Compound; Symmetry; Functional; Remark; Result
L10 NiPd; P4/mmm; mBEEF; doubtful; "electronic DOS in a window of about ±0.4 eV centered on the Fermi energy 1.145 states/eV per atom; highest spin moment of any atom 0.966 μB"
monoclinic Ba1 In2 Sr1 Zn2; Cm; hybrid DFT (HSE06); -; "electronic DOS in a window of about ±0.4 eV centered on the Fermi energy 0.483 states/eV per atom; ω_max(Γ) of the simulation cell 144.5 cm⁻¹; alloy formation enthalpy from the C2/m parent compounds BaZnIn and SrZnIn 5.694 meV atom⁻¹"
monoclinic Pt3 Se8 Sn1; C2/m; rev-vdW-DF2; -; electronic DOS in a window of about ±0.4 eV centered on the Fermi energy 0.216 states/eV per atom
rhombohedral Cd5 Se8 Sn3; R3̄m; r²SCAN+rVV10; -; electronic DOS in a window of about ±0.4 eV centered on the Fermi energy 0.136 states/eV per atom
monoclinic Fe1 Nb9 Ru2; C2/m; BEEF-vdW; -; "electronic DOS in a window of about ±0.4 eV centered on the Fermi energy 0.769 states/eV per atom; alloy formation enthalpy from the P4/mmm parent compounds Nb₃Ru and Nb₃Fe 2.860 meV atom⁻¹"
monoclinic Al6 As4 B1 Sb3; C2/m; DFT (r2SCAN); -; electronic DOS in a window of about ±0.4 eV centered on the Fermi energy 0.336 states/eV per atom
tetragonal ordered Ta₀.₅Nb₂.₅Ru; I4/mmm; HISS; -; "electronic DOS in a window of about ±0.4 eV centered on the Fermi energy 0.402 states/eV per atom; alloy formation enthalpy from the P4/mmm parent compounds Ta₃Ru and Nb₃Ru 10.01 meV atom⁻¹"
Mo3RuCN; C2; DFT (r2SCAN); -; electronic DOS in a window of about ±0.4 eV centered on the Fermi energy 0.630 states/eV per atom
tetragonal Rh4 Ru2 Sc3 Zr3; I4/mmm; DFT (PBEsol); -; "electronic DOS in a window of about ±0.4 eV centered on the Fermi energy 0.516 states/eV per atom; VRH shear modulus G 62.61 GPa; Hill-averaged Young's modulus 167.5 GPa; stiffness matrix element C11 259.8 GPa; stiffness matrix element C12 132.8 GPa; stiffness matrix element C13 123.9 GPa"
tetragonal Ni2 Si2 Sr1; I4/mmm; HSE03; -; electronic DOS in a window of about ±0.4 eV centered on the Fermi energy 0.456 states/eV per atom
W6PbGe2P3; Cmm2; DFT (PBEsol); -; "electronic DOS in a window of about ±0.4 eV centered on the Fermi energy 0.443 states/eV per atom; VRH shear modulus G 125.7 GPa; Hill-averaged Young's modulus 304.2 GPa; ω_max(Γ) of the simulation cell 399.3 cm⁻¹; alloy formation enthalpy from the P4mm parent compounds W₂GeP and W₂PbP 79.13 meV atom⁻¹; polycrystalline Poisson's ratio ν (Hill average) 0.210"
CSi3; P2/m; GFN1-xTB (tight binding); -; "electronic DOS in a window of about ±0.4 eV centered on the Fermi energy 0.140 states/eV per atom; ω_max(Γ) of the simulation cell 694.4 cm⁻¹"
rhombohedral V1 W1 Zr2; R3̄m; HSEsol; -; "electronic DOS in a window of about ±0.4 eV centered on the Fermi energy 0.913 states/eV per atom; highest spin moment of any atom 2.619 μB"
rhombohedral Rh3 V1; R3̄m; MS-PBEl; -; electronic DOS in a window of about ±0.4 eV centered on the Fermi energy 0.626 states/eV per atom
orthorhombic Co2 La1 Lu1 Si2; Imma; LDA+U; -; electronic DOS in a window of about ±0.4 eV centered on the Fermi energy 0.717 states/eV per atom
rhombohedral Ni2 Pt1 Te6; R3̄; DFT (r2SCAN); -; "electronic DOS in a window of about ±0.4 eV centered on the Fermi energy 0.473 states/eV per atom; VRH shear modulus G 21.67 GPa; Hill-averaged Young's modulus 55.93 GPa; ω_max(Γ) of the simulation cell 220.6 cm⁻¹; alloy formation enthalpy from the P3̄m1 parent compounds PtTe₂ and NiTe₂ 3.988 meV atom⁻¹; polycrystalline Poisson's ratio ν (Hill average) 0.291"